First-principles data

- AgKCl3 (R-3c): LDA average DOS within approximately ±0.2 eV of the Fermi level 0.268 states/eV per atom
- Ga5NiU (P4/mmm): PBEsol+SOC (remark: not the ground state; doubtful) net magnetization 0.1 μB/atom
- bismuth tungstate (Aea2), under biaxial strain of -1% in the (100) plane: HSE06 calculated bandgap 3.4 eV
- InFe2Y2 (Cmmm): optPBE-vdW volume 21 A^3/atom
- Ga2CuPS2 (I-4m2), +1.5% [001] uniaxial strain: AM05 electron effective mass m* 0.13 m_e
- Tl3Pu (Pm-3m): PBEsol length of lattice vector a 4.685 Å, crystal density 13.84 g/cm3, mean nearest-neighbor separation 3.313 Å; vs experiment: Tl3Pu (disordered Mg type, P63/mmc): density = 12.4 g/cm³ (from X-ray cell)
- ordered CdPbS0.5Se1.5 (P3m1): WC formation enthalpy -0.4 eV atom⁻¹
- Nb2LaKO6 (I-42m): LDA formation enthalpy -3.1 eV atom⁻¹
- Cu3Mo4 (Fmmm), +3.6% strain along [001], no Poisson relaxation: PBEsol average DOS within approximately ±0.2 eV of the Fermi level 0.630 states/eV per atom, strain energy Es 15.57 meV/atom, longitudinal stress in uniaxial tension (+) or compression (−) 9.713 GPa
- C10H5ClO3 (P-1): DD-r2SCANH calculated minimum direct band gap 5.659 eV
- ordered Cd0.5Zn0.5Se0.5Te0.5 (R3m): HSE06 calculated bandgap 0.8 eV
- Ga2Mn2Sc2C (C2/m), under biaxial strain of -1.6% in the (001) plane: MACE-MPA-0 (machine-learned potential) strain energy Es 4.294 meV/atom, mean biaxial stress (tension positive) -3.103 GPa
- TaAsP (P2/c): PET-MAD-S 1.6 (machine-learned potential) formation enthalpy -0.6 eV atom⁻¹
- BF2 (P2_1/c), under 2 GPa pressure: rev-vdW-DF2 calculated bandgap 4.9 eV
- C38H22 (P2_1/c), under 2 GPa pressure: DD-RSH-CAM calculated bandgap 2.5 eV
- NiCoCl6 (P-31m), +3% strain along [0001], no Poisson relaxation: rev-vdW-DF2 net magnetization 0.1 μB/atom
- Zn7S5SeTe (R3m), +1% uniaxial strain along [0001]: PBEsol volume 21 A^3/atom
- ordered RbTe0.75Se0.25 (Pm): Hartree-Fock median photon energy hν for optical transitions 12.01 eV
- ordered AgSn0.5Ge0.5Te2 (Fmm2): vdW-DF2 formation enthalpy -0.1 eV atom⁻¹
- As3NbO7 (C222_1): MACE-MPA-0 (machine-learned potential) (remark: doubtful: it relaxed to a cell whose proportions differ from the given one's by over 8%) frequency of the lowest Γ-point optical mode (negative values denote imaginary frequencies) -438.1 cm⁻¹
- Hf2FeN (P63/mmc), on the lattice of Hf2GaN: PBEsol net magnetization 0.2 μB/atom
- CsHTe (P2_1/m), under 2 GPa pressure: PBEsol+D3(BJ)-ATM+SOC volume 27 A^3/atom
- TiAgCu2 (Pmm2), on the lattice of CoAgCu2: r²SCAN (remark: doubtful) average DOS within approximately ±0.2 eV of the Fermi level 0.369 states/eV per atom
- AgTiHfMg (P4mm): TM reflectance at 589 nm 60.43 %, n(589 nm) 3.081, extinction coefficient κ (λ = 589 nm) 3.807, n(193 nm) 0.907, extinction coefficient κ (λ = 193 nm) 2.043